Simulation summary

1. K2AgYI6 (space group R3): PBEsol Debye temperature Θ$_{D}$ from the average sound velocity 99.26 K
2. Ca$_{2}$Ge$_{3}$O$_{8}$ (space group C2/m): PBEsol Debye temperature Θ$_{D}$ from the average sound velocity 533.6 K
3. CuFeBa$_{4}$O$_{6}$ (space group C2/m): PBEsol Debye temperature Θ$_{D}$ from the average sound velocity 305.3 K
4. AlGa$_{2}$AuSc$_{3}$Ge$_{2}$ (space group Amm2): PBEsol Debye temperature Θ$_{D}$ from the average sound velocity 300.7 K
5. TaAg$_{2}$PO$_{6}$ (space group P-1): SevenNet-l3i5 (machine-learned potential) Debye temperature Θ$_{D}$ from the average sound velocity 258.3 K
6. Al$_{3}$N$_{2}$P (space group P3m1): HSE06 Debye temperature Θ$_{D}$ from the average sound velocity 735.3 K
7. PdSrSb (space group P-6m2): LDA Debye temperature Θ$_{D}$ from the average sound velocity 215.4 K
8. AgAlSiS4 (space group I-4): PBEsol Debye temperature Θ$_{D}$ from the average sound velocity 296.1 K
9. CuScOS (space group R-3m): PBEsol Debye temperature Θ$_{D}$ from the average sound velocity 485.2 K
10. InCuNi$_{2}$ (space group I4/mmm): PBEsol Debye temperature Θ$_{D}$ from the average sound velocity 359.6 K
11. Au$_{6}$Fr$_{2}$Se$_{3}$S (space group Cm): PET-MAD-S 1.6+D3(BJ) (machine-learned potential) (remark: doubtful: it relaxed to a cell whose proportions differ from the given one's by over 8%) Debye temperature Θ$_{D}$ from the average sound velocity 105.1 K
12. ScLuSe$_{2}$ (space group P4/mmm): HSE06 Debye temperature Θ$_{D}$ from the average sound velocity 260.7 K